{"compound": "Nb7Ge", "space_group": "I4/mmm", "method": "MACE-MPA-0 (machine-learned potential)", "remark": "without LO-TO splitting", "highest zone-center phonon frequency [cm-1]": 210}
{"compound": "KAuCdS₂", "space_group": "P2/c", "method": "PBEsol", "remark": "without LO-TO splitting", "highest zone-center phonon frequency [cm-1]": 342}
{"compound": "Mg2Hg3Te5", "space_group": "I-4m2", "method": "PBEsol", "remark": "without LO-TO splitting", "highest zone-center phonon frequency [cm-1]": 269}
{"compound": "Mg2Cd3S4Se", "space_group": "I-4m2", "method": "PBEsol", "remark": "without LO-TO splitting", "highest zone-center phonon frequency [cm-1]": 358}
{"compound": "BaSrHgP₂", "space_group": "Cmc2₁", "method": "SevenNet-l3i5 (machine-learned potential)", "remark": "without LO-TO splitting", "highest zone-center phonon frequency [cm-1]": 254}
{"compound": "Hf₄NiGaN₂", "space_group": "P-6m2", "method": "PET-OMat-S (machine-learned potential)", "remark": "without LO-TO splitting", "highest zone-center phonon frequency [cm-1]": 494}
{"compound": "Ti₃Cu₅Al₂", "space_group": "P4/mmm", "method": "SevenNet-0 (machine-learned potential)", "remark": "without LO-TO splitting", "highest zone-center phonon frequency [cm-1]": 234}
{"compound": "Zr₂GaSe₄", "space_group": "P2/m", "method": "MACE-MPA-0 (machine-learned potential)", "remark": "without LO-TO splitting", "highest zone-center phonon frequency [cm-1]": 212}